Cs₃AlF₆ (space group Fm3̄m) by HSE06 -> net magnetization 0.00 Bohr magnetons per atom
LiBeGe (space group F4̄3m) by PBEsol with the coupling to phonons -> electronic specific heat coefficient γ 3.63 mJ/(mol K²)